Calculated properties

At the DFT (PBEsol) level, the (1 1 0) surface plane of Ga4CoTh (space group Cmcm) (8.0 Å film) shows an average DOS within approximately ±0.2 eV of the Fermi level of 0.618 states/eV per atom.
At the DFT (PBE) level, Bi replacing vanadium (Bi_V) in β-V2H (space group C2/m) (1 in 24) shows an average DOS within approximately ±0.4 eV of the Fermi level of 0.641 states/eV per atom.
According to DFT (PBE), the (110) surface of HfCo2Si (space group P4/mmm) (5.9 Å film) (remark: doubtful: it includes the strain energy of another functional's geometry) has an E_surf of 1.50 J/m2.
At the B3LYP level, Si replacing Ga (Si_Ga) (3-fold site) in Ga2CS (space group P3m1) (under +2% of biaxial strain in the (0001) plane (on the ordered crystal's own axes), 1 in 18) (remark: doubtful: the k-mesh, or the interpolation on it, may be too coarse) shows a calculated largest gap near EF of 1.365 eV, a calculated electronic gap between occupied and empty levels of 0.299 eV, a net spin magnetisation per cell of 1 μB and a largest atomic spin magnetic moment of 0.039 μB.
At the MACE-MPA-0 (machine-learned potential) level, the (0 1 0) surface plane of ordered Hf0.5Zr0.5O2 (space group P2_1/c) (9.8 Å film) shows an E_surf of 1.05 J/m2.
According to DFT (PBEsol), a neutral S-on-Tl antisite (6-fold site) in Tl3NbS2Se2 (space group Fmm2) (32-atom cell) has a net spin magnetisation per cell of 0.925 μB and a largest atomic spin magnetic moment of 0.289 μB.
According to DFT (LDA), the (1 0 0) surface plane of Cu2Ni (space group Immm) (6.2 Å film) has a work function φ of 4.90 eV.
According to DFT (PBE), ordered CoSi0.25Ge0.75 (space group R3) has a unit cell dimension a of 6.505 Å and a c lattice constant of 7.894 Å.
At the DFT (PBEsol) level, ordered Al0.25In0.75 (space group I4/mmm) (remark: doubtful: the k-mesh, or the interpolation on it, may be too coarse) shows a mean nearest-neighbour distance of 3.159 Å, a unit cell dimension a of 4.750 Å and a c lattice constant of 8.331 Å.
At the PET-OMat-S+D3(BJ) (machine-learned potential) level, a sheet of In2Te5 (space group Cmc21) (1 layer) shows a formation enthalpy of -0.08 eV atom⁻¹.
According to DFT (PBE), Si replacing Al (Si_Al) (site 2 of 4) in Al2GaN3 (space group Cm) (1 in 8) has a substitution energy E_sub of 2.78 eV.
At the DFT (PBEsol) level, P replacing S (P_S) in ordered GeS0.5Te0.5 (space group Pm) (12.5% P) shows a unit cell dimension a of 4.133 Å, a cell length b of 3.938 Å, a c lattice constant of 5.801 Å, an avg. dopant–NN distance (3 neighbors) of 2.499 Å and a volume change per atom of -1.292 %.
According to DFT (PBEsol), a two-dimensional crystal of Nb3S3Te2Se (remark: doubtful: the cell and its end members may not have kept one structure) has an alloy formation energy referenced to the corresponding NbSSe and NbSTe sheets of -4.433 meV per atom.
According to DFT (PBE), AlInGa4N6 (space group Cm) has an average volume per atom of 12.2 Å^3/atom.
According to DFT (PBEsol), a neutral Sn-on-Mg antisite (site 1 of 2) in Mg2SnSiN4 (space group I-4) (32-atom cell) has an average displacement of first-nearest-neighbor atoms away from the defect site of 0.148 Å and a displacement d_max of the most displaced host atom of 0.415 Å.
At the DFT (PBEsol) level, a (001)-oriented film of NbTa2Si6 (about 13 Å thick ({0001} on the underlying hexagonal axes), with W for the outermost Ta) shows a mean nearest-neighbour distance of 2.542 Å, a vertical distance between the top and bottom atoms of 11.10 Å and a separation between a replacement atom and the closest atom in the rest of the thin film of 2.435 Å.
At the DFT (PBE) level, the (1 0 0) surface plane of theta-Al2O3 (11.6 Å film) shows an EA of 2.68 eV. In the lab, Al2O3 (phase not stated) shows an electron affinity of 1.92 eV.
At the DFT (PBEsol) level, Ga2AlN2As (space group P3m1) shows an average DOS within approximately ±0.4 eV of the Fermi level of 0.180 states/eV per atom.
At the PBE+D3(BJ) level, the (11-20) surface plane of ordered Mg0.5Cd0.5Se (space group R3m) (4.3 Å film) shows an EA of 3.44 eV.
At the DFT (PBE) level, TiZrSrBaO6 (space group F-43m) (remark: doubtful: the cell and its end members may not have kept one structure) shows a mixing enthalpy with respect to I4mm BaSrTi2O6 and I4mm BaSrZr2O6 of 1.641 meV per atom.
At the PBE+D3(BJ) level, a neutral Ta-on-Mo antisite in TaMoS4 (space group P-6m2) (24-atom cell) shows an average displacement of first-nearest-neighbor atoms away from the defect site of 0.027 Å and a displacement d_max of the most displaced host atom of 0.029 Å.
According to DFT (PBEsol), the (1 0 0) surface plane of ordered AlP0.5As0.5 (space group Pmn2_1) (5.9 Å film) has a valence band maximum below the vacuum level of 5.47 eV.
According to DFT (PBE), S substituting for As in Al3N2As (space group Cm) (1 in 5) has an average DOS within approximately ±0.4 eV of the Fermi level of 0.089 states/eV per atom.
According to PW91, Ag3SbSe3 (space group R3c) (remark: doubtful: it includes the strain energy of another functional's geometry) has a formation enthalpy of -0.14 eV atom⁻¹.
At the DFT (LDA) level, CdHgGa2Al2Te8 (space group C2) shows a harmonic average of the effective mass of holes over crystal directions of 0.216 m_e.
At the DFT (PBEsol) level, Zn4Cd8Se5S3Te4 (space group P1) shows a formation enthalpy of -0.52 eV atom⁻¹.
According to DFT (PBEsol), Nb replacing Zr (Nb_Zr) in cubic ZrMnF6 (1 in 4) has a unit cell dimension a of 8.191 Å, an avg. dopant–NN distance (6 neighbors) of 1.984 Å and a volume change per atom of -0.722 %.
At the DFT (PBEsol) level, the (0 0 1) surface plane of Nb2ZrCN2 (space group I4/mmm) (13.3 Å film) shows an E_surf of 1.27 J/m2.
According to DFT (PBE), the (110) surface of L10 FePt (space group P4/mmm) (7.6 Å film) (remark: doubtful: it includes the strain energy of another functional's geometry) has an E_surf of 2.19 J/m2.
According to DFT (PBEsol), the (11-20) surface of TaSiC2 (space group P63mc) (8.0 Å film) has an average DOS within approximately ±0.2 eV of the Fermi level of 0.321 states/eV per atom.
According to optB86b-vdW, the (010) surface of TaWSi4 (space group Cmmm) (8.0 Å film) has an average DOS within approximately ±0.2 eV of the Fermi level of 0.383 states/eV per atom.
At the PET-OMat-S (machine-learned potential) level, Na replacing Hf (Na_Hf) in HfTi2CN2 (space group P3m1) (1 in 4) shows a substitution energy E_sub of 4.07 eV.